Computed values

r2SCAN with spin–orbit coupling gives hole carriers in tetragonal MgHg2Cd2Se5 (I-4m2, no. 119) (remark: The undoped crystal's own electrons and holes change the coefficient by 10 μV/K or more up to 10¹⁸ per cm³ at 600 K and up to 10¹⁹ at 900 K, and the second set's often at heavier doping and lower temperature too. Those values, of which some even have their sign reversed, hang on the gap, and on giving electrons and holes the same relaxation time. r2SCAN usually makes a gap too narrow. HSE06 gives these bands a gap of 0.86 eV) a maximum PF/τ at 300 K of 6.4 ×10¹⁰ W/(m K² s), a maximum PF/τ at 600 K of 17 ×10¹⁰ W/(m K² s) and a maximum PF/τ at 900 K of 29 ×10¹⁰ W/(m K² s).

HSE06 with spin–orbit coupling gives hole carriers in monoclinic AlV3O9 (C2/c, no. 15) (remark: The holes are so heavy that they may hop rather than move in bands, which the calculation assumes) a maximum PF/τ at 300 K of 9.8 ×10¹⁰ W/(m K² s), a maximum PF/τ at 600 K of 11 ×10¹⁰ W/(m K² s) and a maximum PF/τ at 900 K of 11 ×10¹⁰ W/(m K² s).